| formula | symmetry | functional | colour CIELAB (L*) | colour CIELAB (a*) | colour CIELAB (b*) | colour CIELAB (C*) |
|---|---|---|---|---|---|---|
| ZrTaNb | Imma, orthorhombic | DFT-r2SCAN | 82 | -1 | -3 | 3 |
| Co3In2S2 | R-3m | DFT-r2SCAN | 73 | 2 | 5 | 5 |
| YbB12 (ytterbium dodecaboride) | Fm-3m, cubic | DFT-r2SCAN | 65 | 1 | 2 | 3 |
| LaScCu2As4 | P4mm, tetragonal | DFT-r2SCAN | 74 | 0.00 | -2 | 2 |